When a defect pair of the Cu interstitial and a substitutional C impurity at the Si site (Cu_i–C_Si) in quartz (SiO2) (P3221, #154) (charge +2, spin 1/2, about C1 symmetry, nucleus: O with 1 Si at 1.61 Å and 1 Cu at 1.80 Å, 1.8 Å from the atom with the most spin) is calculated with hybrid DFT (HSE06), the Fermi contact hyperfine coupling a_iso of ¹⁷O is -13.9 MHz, the ¹⁷O dipolar hyperfine coupling T (A∥ = a_iso + 2T) is -21.2 MHz, the Voronoi spin population of the atom is 0.121 electrons, the Ns↑ − Ns↓ in the atom's PAW sphere is 0.002 electrons and the Np↑ − Np↓ in the atom's PAW sphere is 0.097 electrons.